Crystal; Symmetry; System; Functional; Remark; Result; experiment
Zn₄Cd₂S₂TeSe₃; C2; -; optPBE-vdW; doubtful: it includes the strain energy of another functional's geometry; mixing energy relative to CdZn₂STe₂ and CdZn₂SSe₂ in the C222 structure 7.867 meV/atom; -
PtMo₂Ti₃; P4/mmm; Pt(Mo)⁰ center, 24-atom cell, from the pure elements; GGA-PBEsol; -; formation enthalpy -2.25 eV; -
Al₃Zn₄AuSr₂; P4̄m2; Va(Al)⁰ center (4-fold site), 40-atom cell, from the pure elements; r²SCAN+SOC; -; formation enthalpy 1.05 eV; -
ordered InP₀.₇₅As₀.₂₅; -; (112̄0)-oriented slab, about 10 Å thick ({110} on the underlying cubic axes); BEEF-vdW; -; electron affinity (EA) 4.32 eV; -
kesterite-type ZnCu₂GeTe₄; -; Sc(Cu) center (site 2 of 2), 1 in 8; HSE; -; ΔE_sub -0.79 eV; -
Li4SeO5; C2/c; -; DD-RSH-CAM; -; "calculated largest eigenvalue gap in the neighborhood of the Fermi level 7.296 eV; calculated energy gap between occupied and unoccupied states 7.296 eV"; -
Mg₆SSe₅; C2/m; -; HSE; -; average volume per atom 19.8 Å3/atom; -
BiPbO₂F; P2₁/m; Va(F)⁰ center, 30-atom cell; optB86b-vdW; doubtful; "total magnetization of the cell 0.332 μB; maximum local spin moment 0.031 μB"; -
PtCo₂; -; (001)-oriented slab, about 11 Å thick, with Rh for the outermost Co; mBEEF; -; calculated band gap 0.00 eV; -
CuBaSi; P6̄m2; (112̄0) face, 8.2 Å film; AM05; doubtful: it includes the strain energy of another functional's geometry; E_surf 0.89 J/m^2; -
In3As2Sb; Cmc21; -; GGA-PBEsol; -; heat of formation -0.13 eV/atom; -
Al₂Ga₂In₃Sb₇; Cm; Ga(Sb)⁰ center (site 4 of 7), 42-atom cell, from the pure elements; PET-OMat-S (machine-learned potential); -; formation enthalpy 1.51 eV; -
L12 Rh₃Ta; Pm3̄m; -; vdW-DF3-opt2; -; density of states within about 0.4 eV of the Fermi energy 0.629 states/eV per atom; -
RuMgO₃; P6₃22; -; HSE; -; average volume per atom 10.8 Å3/atom; -
ZrGe2O6; C2/c; Sc substituting for Zr, 1 in 4; GGA-PBEsol; -; "calculated largest eigenvalue gap in the neighborhood of the Fermi level 3.945 eV; calculated energy gap between occupied and unoccupied states 0.000 eV"; -
Ni₃Ti; I4/mmm; (1 0 0) face, 7.1 Å film; GGA-PBEsol; -; E_surf 2.76 J/m^2; -
NiAs-type aluminum phosphide; P6₃/mmc; -; BLYP; -; density of states within about 0.4 eV of the Fermi energy 0.192 states/eV per atom; -
Ga4AlBN4BiSb; Cm; -; GGA-PBEsol; -; "density of states within about 0.4 eV of the Fermi energy 0.229 states/eV per atom; highest Γ-point phonon frequency of the simulation cell 911.1 cm^-1"; -
aluminum sulfide; I4₁md; Al(S)⁰ center (2-fold site), 40-atom cell; TASK; -; "calculated largest eigenvalue gap in the neighborhood of the Fermi level 1.801 eV; calculated energy gap between occupied and unoccupied states 1.801 eV"; undoped Al2S3 (α, P61): band gap = 4.1 eV (300 K)
In3Ga3As2Sb4; Cm; -; HSE; -; "calculated largest eigenvalue gap in the neighborhood of the Fermi level 0.283 eV; calculated energy gap between occupied and unoccupied states 0.283 eV"; -
Ga₈RuZr₂; P4/mmm; Cd(Ga) center (site 2 of 3), 1 in 32; r²SCAN; -; density of states within about 0.4 eV of the Fermi energy 0.342 states/eV per atom; -
Ba3Sc2TaO9; P-3m1; neutral Ba vacancy (site 2 of 2), 30-atom cell; r²SCAN; -; "average outward displacement of the defect's nearest neighbors 0.042 Å; largest displacement of a host atom 0.095 Å"; -
Bi₂FeF₈; C2/m; (0 1 0) face, 7.3 Å film; r²SCAN+rVV10; -; maximum local spin moment 3.537 μB; -
ordered YAs₀.₅Sb₀.₅; P6₃/mmc; (112̄0) face, 8.3 Å film; HSEsol; doubtful: this k-mesh is coarse for a metal; electron affinity (EA) 3.85 eV; -